Calculated properties

At the r2SCAN+rVV10 level, KAgScTe$_{3}$ (P2$_{1}$/m, no. 11) shows a states at Fermi level with spin-orbit coupling of 0.30 per eV per atom.
At the DFT (r2SCAN) level, Cu$_{5}$Au$_{6}$Sb (P2/m, no. 10) shows a states at Fermi level with spin-orbit coupling of 0.29 per eV per atom.
According to DFT (r2SCAN), Pt$_{2}$Ag$_{8}$Au (C2/m, no. 12) has a states at Fermi level with spin-orbit coupling of 0.31 per eV per atom.
At the DFT (r2SCAN) level, V$_{3}$W$_{2}$Si$_{3}$ (Ibam, no. 72) shows a states at Fermi level with spin-orbit coupling of 0.65 per eV per atom and a cohesive energy with spin-orbit coupling of 5.85 eV/atom.
According to DFT (r2SCAN), Ca2Pd3Sb4 (I4/mmm) has a states at Fermi level with spin-orbit coupling of 0.40 per eV per atom.
At the DFT (r2SCAN) level, AgAu$_{4}$Ga (Imma, no. 74) shows a states at Fermi level with spin-orbit coupling of 0.30 per eV per atom.
According to DFT (r2SCAN), Sr2Ir4GeAs3 (P-4m2) has a states at Fermi level with spin-orbit coupling of 0.35 per eV per atom.
According to DFT (r2SCAN), Hf2Mo3Al4 (Fmmm) has a states at Fermi level with spin-orbit coupling of 0.54 per eV per atom.
According to DFT (r2SCAN), Ca$_{4}$PtAg$_{2}$ (R$\bar{3}$m, no. 166) has a states at Fermi level with spin-orbit coupling of 0.57 per eV per atom.
According to DFT (r2SCAN), YHfIn$_{6}$ (P4/mmm, no. 123) has a states at Fermi level with spin-orbit coupling of 0.31 per eV per atom.
According to DFT (r2SCAN), AuAlSn (C2/m, no. 12) has a states at Fermi level with spin-orbit coupling of 0.29 per eV per atom.
At the DFT (r2SCAN) level, LaAgAu2 (Pmmn) shows a states at Fermi level with spin-orbit coupling of 0.42 per eV per atom.